Q: What does PBEsol+DMFT at 600 K, paramagnetic give for cobalt dioxide (Pnma) (double counting: following, kelvin: 600)?
A: The DMFT gap in the paramagnetic phase is 0.0 eV, the DMFT mass enhancement is 1.6, the γ_DMFT per f.u. is 10.4 mJ/(mol K²), the largest persistent on-site moment along one axis in the paramagnetic DMFT solution is 0.4 Bohr magnetons and the largest equal-time local moment along one axis in DMFT is 1.52 Bohr magnetons.

Task: estimate the HSE06 result for NaLiS (P4/nmm).
Answer: V/N 17 A^3/atom

Q: What does r2SCAN give for LuCoZnGa4 (P4/mmm)?
A: The net spin moment is 0.0 μB per atom.

Task: estimate the PBE result for YTaC2 (R-3m).
Answer: V/N 13 A^3/atom